DFT results

Compound  Symmetry  System  Functional  Remark  Formation energy [eV]
O12SrW4  Im-3m, #229  neutral hydrogen interstitial, 34-atom supercell, elemental reference states  r2SCAN+SOC  doubtful: it includes the strain energy of another functional's geometry  3.40
AsNb4P3  Pmm2, #25  neutral niobium-site vacancy (site 6 of 6), 32-atom supercell, elemental reference states  r2SCAN  -  4.61
Al3NbPt12  P4/mmm, #123  neutral platinum-site vacancy (site 1 of 5), 32-atom supercell, elemental reference states  PBEsol  -  2.10
NiO4S  Cmcm, #63  neutral native oxygen interstitial, 48-atom supercell, elemental reference states  LDA  not the ground state; doubtful: it includes the strain energy of another functional's geometry  1.45
Pb6S3Se4Sn  P1, #1  neutral lead-site vacancy (site 2 of 6), 28-atom supercell, elemental reference states  HSE06  doubtful: it includes the strain energy of another functional's geometry  1.26
AsIrTe  Pmn2_1, #31  neutral arsenic-site vacancy, 24-atom supercell, elemental reference states  PBEsol  -  3.55
Al3As2InP2  P3m1, #156  neutral phosphorus-on-aluminum antisite defect (next to 4 P), 32-atom supercell, elemental reference states  PET-OMat-S+D3(BJ) (machine-learned potential)  -  2.51
CoIr2Pt  R3m, #160  neutral iridium-site vacancy (next to 9 Ir and 3 Pt), 36-atom supercell, elemental reference states  r2SCAN  -  1.30
AgCu2Al5  Cm  neutral Cu vacancy (next to 2 Ag, 5 Al and 5 Cu), 24-atom cell, from the pure elements  PET-OMAD-S (machine-learned potential)  -  0.75
ZrPd2P2  P-3m1  neutral P-on-Pd antisite, 30-atom cell, from the pure elements  vdW-DF2  doubtful: it includes the strain energy of another functional's geometry  1.92
MoNbSe4  -  neutral selenium-site vacancy (next to 2 Mo and 1 Nb) in a sheet, 36-atom supercell, elemental reference states  rMS-RPBEl  doubtful: it includes the strain energy of another functional's geometry  2.31
Ge3Si  Pmmn, #59  neutral silicon-site vacancy, 32-atom supercell, Si-rich conditions  PET-OMAD-S (machine-learned potential)  -  2.16
KScSeTe  R3m, #160  neutral potassium-site vacancy, 28-atom supercell, elemental reference states  HSE06  doubtful: it includes the strain energy of another functional's geometry  2.56
Ti3Fe  Cmcm  neutral Fe interstitial, 24-atom cell, Fe-rich  HSE06  doubtful: it includes the strain energy of another functional's geometry  1.86
AlIn2N3  P6_3mc, #186  neutral nitrogen-site vacancy (next to 3 Al and 1 In), 48-atom supercell, elemental reference states  PET-OMat-S (machine-learned potential)  -  2.87
CdZnO2  Cmmm  neutral O vacancy (next to 2 Zn), 32-atom cell, from the pure elements  SevenNet-l3i5+D3(BJ) (machine-learned potential)  -  3.30